Calculated properties

At the r2SCAN+rVV10 level, bis(tert-butylimido)bis(dimethylamido)molybdenum adsorbed on a full inhibitor layer of butylphosphonic acid (bound by BuPO3H2 → PC4H10O3* + ½ H2; 5.9 per nm²) on clean Mo(110) (1.54 nm² cell) shows a shortest C–H distance between the molecule and an inhibitor (C in the molecule, H in the inhibitor) of 2.70 Å, a precursor Mo height relative to the top of the undisturbed layer (highest heavy atom) of 4.5 Å and a Bader charge of the adsorbate of 0.01 e.

At the a collision-limit estimate on CCSD(T)//PBE0-D3(BJ) level, the gas-phase reaction SiCl3Br → SiCl2Br + Cl (remark: not checked against measurements) shows a log10(k∞,max/s⁻¹) at 200 °C of -31.5, a log10(k∞,max/s⁻¹) at 300 °C of -22.9 and a log10(k∞,max/s⁻¹) at 400 °C of -16.9.

According to PBEsol + Landauer transport, the Σ51 (117)[1-10] symmetric tilt grain boundary in CsCl-type RhAl (remark: the same calculation in r2SCAN missed its lab check on pure metals' clean boundaries) has a specific resistance of 2.05 fΩ m², a 1 − T̄ (T̄ = mean electron transmission probability) of 49.1 % and a Landauer conductance per unit area of 0.2399 ×10¹⁵ S/m².

At the r2SCAN+rVV10 level, the reaction O-H* + Ru(dmbd)(CO)3 → O-Ru(CO)3(dmbd·H)* (Ru(dmbd)(CO)3 = tricarbonyl(2,3-dimethylbutadiene)ruthenium) at a full inhibitor layer of bis(dimethylamino)dimethylsilane (bound by SiMe2(NMe2)2 + H* → SiC4H12N* + C2H7N; 2.1 per nm²) on a-SiO2 with a surface OH coverage of 4.1 per nm² (1.45 nm² cell) (remark: not checked against measurements; one patch of a glass that a learned potential made; the slab has a lower form) shows an apparent activation energy relative to the separated reactants of 1.95 eV, a surface reaction barrier starting from the adsorbed state of 2.68 eV and a ΔE, separated reactants → adsorbed products of 0.50 eV.

According to hybrid DFT (HSE06), molybdenum on the hafnium site in m-HfO2 (charge -3, spin 1/2, about C1 symmetry, nucleus: O with 2 Hf at 1.99 to 2.08 Å and 1 Mo at 2.21 Å, 2.21 Å from the atom with the most spin) (remark: this charge is never the stable one) has a ¹⁷O A_iso of 3.00 MHz, an axial component of the ¹⁷O hyperfine tensor, (A∥ − A_iso)/2 of -1.20 MHz, a ¹⁷O quadrupole coupling constant of -1.85 MHz, an asymmetry parameter η of 0.58 and a spin density integrated over the atom's Voronoi cell of 0.018 electrons.

According to RPBE//r2SCAN+rVV10, the reaction H(g) → H(surface) on initially unpassivated rhodium (111) surface with hydrogen adsorbed to an areal density of 4.0 atoms/nm² (0.75 nm² cell) (remark: r2SCAN+rVV10 missed its lab check; r2SCAN+rVV10's magnetism here may be an artefact) has an avg. reaction energy, zero to current coverage of -2.65 eV.

According to r2SCAN with semicore states, an O atom (bonded to 2 Ga and 1 Zn at 1.81 to 1.95 Å) in amorphous InGaZnO4 (cooled at 3 K/ps) (defect-free, quenched sample 1) (remark: such values missed their lab check; a learned potential made the glass) has a nuclear quadrupole coupling constant C_Q of ¹⁷O of 4.77 MHz.

At the HSE06-D3(BJ)//r2SCAN+rVV10 level, the reaction SiH2CH3* + H* → SiH2* + CH4(g) (elimination from an adsorbed fragment; the group's CH3 leaves with the other site's H) at two bonded surface atoms (Si-SiH2CH3 and Si-H) on otherwise H-passivated Si(110) surface (1.25 nm² cell) (remark: its k-points omit Γ, so the gap may be too wide; other bonds change too; the path's product lies well above the lowest) shows a theoretical gap between the highest occupied and lowest unoccupied levels of the reacted thin slab (surface states included, any gaseous product removed) of 0.98 eV, a top of the slab's occupied states referenced to vacuum after the step once any gaseous product has left of -4.89 eV and an E_LUMO − E_vac of the slab after reaction, with any gaseous byproduct removed of -3.91 eV.

At the DFT (r2SCAN) level, an O vacancy decorated with NH near the interface of amorphous Al2O3 on amorphous InGaZnO4 (0.2 Å into the amorphous InGaZnO4 from interface 1) (remark: one site in one model; a metastable level in HSE06; the glass itself may hold the carrier; the passivant doesn't stay bonded at the defect; includes a wider rearrangement of the stack; an unsure charge correction; the same calculation in HSE06 missed its lab check) shows a thermodynamic transition level ε(+3/+2) relative to the valence band maximum of amorphous InGaZnO4 of 1.07 eV.

At the r2SCAN+rVV10 level, GaEt3 adsorbed on fluorinated α-Al2O3(0001), with 15.3 bridging F per nm² (coverage 0.73 per nm², intact) shows a net QTAIM charge of the adsorbate of 0.03 e and a vacuum energy level shift on adsorption of 0.02 eV.

According to DFT (r2SCAN), interstitial Ge in MgO (Fm-3m) (in the lowest form on its migration path) (remark: not checked against measurements) has a lowest principal value of the force dipole tensor at defect charge q = +2, Fermi level at the top of the valence band (positive when it dilates the crystal) of 27.7 eV, a P_2 (principal elastic dipole components ordered P_1 ≤ P_2 ≤ P_3, positive = expansive), q = +2, E_F = E_VBM of 27.7 eV and a highest principal component of the elastic dipole tensor, P_max (charge state +2, Fermi level at the valence band maximum, positive for expansion of the host) of 40.0 eV.

At the harmonic transition-state theory on optB88-vdW//rev-vdW-DF2 level, the reaction H2* → 2 H* on Ni/Si-terminated NiSi(111) precovered with 10.4 Si per nm² (1.16 nm² cell) (remark: the same calculation in rev-vdW-DF2 missed its lab check on clean surfaces' barriers) shows a log10 k_f(200 °C) in s⁻¹ of 5.8, a log10 k_f(300 °C) in s⁻¹ of 6.5, a log10 k_f(400 °C) in s⁻¹ of 7.0, a log10 of the reverse reaction rate per site in s⁻¹ at unit coverages and 300 °C of -1.3 and a log10 of the reaction probability per incident gas molecule at 300 °C of -4.9.

At the transition-state theory on HSE06-D3(BJ)//r2SCAN+rVV10 level, the reaction [C3H6Cl2Si]H* + RuO4 → [C3H6Cl2Si]ORuO2(OH)* at a full inhibitor layer of trichloro(propyl)silane (bound by Si(nPr)Cl3 + H* → SiC3H7Cl2* + HCl; 2.6 per nm²) on a-Si3N4 with an areal density of 4.3 per nm² for NH2 and 4.3 per nm² for NH (1.16 nm² cell, gas at 10 Pa) (remark: not checked against measurements; its edge-sharing tetrahedra may be unusually reactive; its electronic state is in doubt; one patch of a glass that a learned potential made; the slab has a lower form; with estimated vibrations) shows a log10 of net reaction events per site per second at 150 °C, disregarding competing reactions of -6.7, a log10 of net reaction events per site per second at 250 °C, disregarding competing reactions of -5.3 and a log10 of net reaction events per site per second at 350 °C, disregarding competing reactions of -4.3.

According to r2SCAN+rVV10, the reaction Si2H6(g) → Si2H5* + H* (dissociative adsorption) at the two atoms of one dimer (bare Ge and bare Ge) on clean Si0.5Ge0.5(001)-(2×1) surface of a layer commensurate with the silicon lattice (−2.0% in-plane strain) (2.36 nm² cell) (remark: one random arrangement of the alloy) has a ZPE(TS) − ZPE(adsorbed state) of -0.04 eV, a zero-point energy correction to the transition-state energy relative to the separated reactants of -0.02 eV, a change in zero-point energy on adsorption, before reaction of 0.02 eV and a zero-point energy correction to the reaction energy from the separated reactants to the product of 0.02 eV.

According to DFT (r2SCAN), tetragonal (P42/nmc) Hf0.5Zr0.5O2 with Ce on 12.5% of the cation sites (clamped to the polar phase's (111) plane at 0% biaxial strain, in its own lowest orientation, one quasi-random Hf14Zr14Ce4O64 cell) (remark: not checked against measurements; the tetragonal cell is distorted, and is tetragonal only on average) has an average ion-clamped dielectric constant ε_∞ of 5.18.

According to PBEsol ΔSCF on HSE06 geometries, a Ga atom (bonded to 4 O at 1.83 to 1.92 Å; 0.4 Å into the β-Ga2O3 from the interface) in a stack of a-Al2O3/β-Ga2O3(-201) (remark: atoms' shifts narrowly missed their lab check; one small model of the interface; the glass has partly ordered) has an E_B(Ga 2p) − mean E_B(Ga 2p, β-Ga2O3 interior) of 0.22 eV, an initial-state part of the Ga 2p shift (relative to the mean line inside the β-Ga2O3) of 0.25 eV and a final-state (screening) part of the Ga 2p shift (relative to the mean line inside the β-Ga2O3) of -0.03 eV.

According to transition-state theory on r2SCAN-D4//PBE0-D3(BJ), the gas-phase reaction Si(OiPr)4 → Si(OH)(OiPr)3 + propene (remark: not checked against measurements) has a base-10 logarithm of the high-pressure limiting rate constant (in s⁻¹) at 200 °C of -11.2, a base-10 logarithm of the high-pressure limiting rate constant (in s⁻¹) at 300 °C of -6.7 and a base-10 logarithm of the high-pressure limiting rate constant (in s⁻¹) at 400 °C of -3.5.

At the hybrid DFT (HSE06) level, O on Ge's site in diamond-cubic Ge (Fd-3m) (net spin 0 μB at charge 0 and 1 μB at charge -1) (remark: it has rearranged away from the named sites) shows a mass-weighted lattice relaxation ΔQ between the 0 and -1 charge states of 2.80 amu^½ Å and a ΔR_max between charge states 0 and -1 of 0.13 Å.

According to PBE0-D3(BJ)//ωB97X-D3(BJ), the reaction SiCl3(NSi2H6)(g) + e⁻ → SiCl2(NSi2H6)⁻(g) + Cl(g) (remark: not checked against measurements) has a thermochemical threshold at 0 K of 2.15 eV.

At the scalar-relativistic Hartree-Fock level, an isolated pair of neutral Ar and Tc atoms (lowest electronic state found, head-on collision, by centre-of-mass energy) (remark: not checked against measurements) shows a distance of closest approach r_0 at E = 1000 eV of 0.561 Å and a distance of closest approach r_0 at E = 3000 eV of 0.3835 Å.

At the DLPNO-CCSD(T)/CBS//B3LYP-D4 plus ωB97M-V/SMD solvation level, the aqueous cleavage of the B-O bond of [B(OH)3-OSiH3]⁻ (a cluster model of borosilicate glass) by water (3 further explicit waters, in pure water, dissociative path) (remark: this method missed its lab check) shows a Gibbs free energy of association of the separated reactants into the reactant complex at 25 °C of 6.5 kJ mol⁻¹, a Gibbs energy of the first transition state relative to the separated reactants (B-O breaks, 25 °C) of 44.4 kJ/mol, an intermediate-state free energy ΔG measured from the separate reactants at 25 °C (bond ruptured, nothing bound in its place) of 8.9 kJ mol⁻¹, a ΔG_TS2 relative to the free reactants (B-O bond forming, T = 25 °C) of 45.2 kJ mol⁻¹ and a ΔG of the product complex vs. separated reactants (25 °C) of 17.5 kJ mol⁻¹.

At the r2SCAN-D4/SMD//B3LYP-D4 with no outer waters and a literature proton hydration energy level, the aqueous half-reaction [NiCl3(H2O)3] + e⁻ ⇌ [NiCl3(H2O)3]⁻ (remark: the same calculation in ωB97M-V/SMD missed its lab check; the method's mean absolute error on like measurements is 0.26 V; spin-contaminated) shows an E° vs SHE of 1.40 V.

At the DFT (r2SCAN) level, a free-standing (001) slab, 0.64 nm thick, of Al3Ti (#139) (D022 structure, 3 atomic layers, both faces Al-terminated, 300 K, current along [010], by projection on atomic spheres) shows a G_layer/G_total (ballistic, layer 1 from the top, Al) of 22.4 % and a proportion of the total ballistic conductance G_bal on the Al and Ti atoms of plane 2 from the top of 55.2 %.

According to hybrid DFT (HSE06), a single Mo atom adsorbed on a free-standing 2H-MoS2 monolayer at +4% biaxial strain (remark: depends on the cell's size; the same atoms are lower as another defect; not checked against measurements) has a binding energy of the free neutral atom to the sheet (positive if bound) of 1.35 eV.

At the r2SCAN+rVV10 level, perovskite (CaTiO3)_8 containing 3 Ca-site Y and 3 Ti-site Al (one quasi-random cell, stress-free, space group P1, pseudocubic axes a ≤ b ≤ c) (remark: not checked against measurements; the perovskite cell's tilts and polarity may come from its cation order; the cell is polar, so this may be a frozen ferroelectric's response; includes local shifts around the defects) shows an ionic contribution to the polarization based on formal charges of 3.2 μC/cm².

At the CCSD(T)//ωB97X-D3(BJ) level, the gas-phase dissociative electron attachment e⁻ + GaH3(PMe3) → GaH3⁻ + PMe3 (remark: not checked against measurements) shows a thermochemical threshold at 0 K of 0.71 eV.

According to RPBE, magnesium on the cobalt site in FeSi-type CoSi (remark: not checked against measurements) has a relaxation volume of 9.0 Å3, a slope of the defect formation energy versus biaxial strain in the (001) plane (tensile positive) of -141 meV/% and a strain derivative of the defect formation energy under uniaxial tension along [100] of -50 meV/%.

At the transition-state theory with Eckart tunneling on CCSD(T)//ωB97X-D3(BJ) level, the gas-phase abstraction reaction of H atoms with Si2H6 to give SiH3SiH2 and H2 (remark: this method's rates of abstraction were about tenfold off measurements) shows a log₁₀[k_∞(100 °C)/(cm³ molec⁻¹ s⁻¹)] of -11.7, a log₁₀[k_∞(200 °C)/(cm³ molec⁻¹ s⁻¹)] of -11.3, a log₁₀[k_∞(300 °C)/(cm³ molec⁻¹ s⁻¹)] of -10.9 and a log₁₀[k_∞(400 °C)/(cm³ molec⁻¹ s⁻¹)] of -10.7.

At the r2SCAN ΔSCF level, an In atom (with a share of the trapped electrons; neighbours O at 2.10, 2.19, 2.20 and 2.24 Å; nearest metal In at 2.99 Å; 2.86 Å from the defect) at interstitial H (charge -1; as a hydroxyl; nearest metals Ga at 2.3 Å, Zn at 2.5 Å, In at 2.7 Å, In at 2.8 Å and Zn at 2.8 Å) in amorphous In-Ga-Zn oxide (In:Ga:Zn = 2:1:1) (remark: not checked against measurements; a learned potential made the glass; it may ionize in a larger cell; metals trap two of the electrons, and in HSE06 such forms are almost never as stable as charge +1; includes a lasting rearrangement of the glass; without the cell's charged background, about 0.2 eV higher per unit of positive charge) shows an indium 3d core-level binding energy minus its mean value in the film without defects of -0.43 eV.

At the HSE06 on r2SCAN geometries level, an O atom (bonded to 4 In; 2.61 Å from the defect) at an O vacancy holding two H (charge 0; as two H on metals; the missing O was bonded to 3 In and 1 Zn; nearest metals In at 2.1 Å, In at 2.2 Å, Zn at 2.3 Å, In at 3.1 Å and In at 3.2 Å) in amorphous multicomponent oxide with In, Ga and Zn cations in a mole ratio of 10:1:1 (remark: such values missed their lab check; a learned potential made the glass) shows a nuclear quadrupole coupling constant C_Q of ¹⁷O of -3.10 MHz.

According to scalar-relativistic MP2, an isolated system of one neutral silicon atom and one neutral phosphorus atom (lowest electronic state found, head-on collision, by centre-of-mass energy) (remark: not checked against measurements) has a distance of closest approach r_0 at E = 1 eV of 1.556 Å, a distance of closest approach r_0 at E = 3 eV of 1.497 Å, a distance of closest approach r_0 at E = 10 eV of 1.361 Å, a distance of closest approach r_0 at E = 30 eV of 1.155 Å, a distance of closest approach r_0 at E = 100 eV of 0.855 Å and a distance of closest approach r_0 at E = 300 eV of 0.615 Å.

At the DFT (PBEsol) level, tetragonal P42/nmc ZrO2 with Be substituting 9.38% of the cation sites and charge-compensating vacancies on 4.69% of the O sites (stress-free, one quasi-random Zr29Be3O61 cell) (remark: the same calculation in r2SCAN+rVV10 missed its lab check; the tetragonal cell is distorted, and is tetragonal only on average) shows a mean static relative permittivity at constant strain of 27.1, a smallest principal component of the clamped static dielectric tensor of 26.0, a median principal value of the static relative permittivity tensor, constant strain of 27.0 and a largest principal static dielectric constant at fixed strain of 28.2.